First-principles data

## SiO2 glass, one Xe atom, closest guest–host pair Xe···O at 2.79 Å, in one cell's bottleneck, bounded by a ring of 8 Si plus 8 O and centred 2.06 Å from the nearest atom of the glass without the guest
transition-state theory on r²SCAN+rVV10 results
remark: not checked against measurements; a learned potential made the glass; uncertain by an order of magnitude or more; a real film may be far more permeable
base-10 logarithm of the gas permeability of that cell in mol/(m·s·Pa) at 25 °C in the dilute limit: -56.1
base-10 logarithm of the gas permeability of that cell in mol/(m·s·Pa) at 200 °C in the dilute limit: -40.8
base-10 logarithm of the gas permeability of that cell in mol/(m·s·Pa) at 400 °C in the dilute limit: -33.0
base-10 logarithm of the gas permeability of that cell in mol/(m·s·Pa) at 900 °C in the dilute limit: -25.1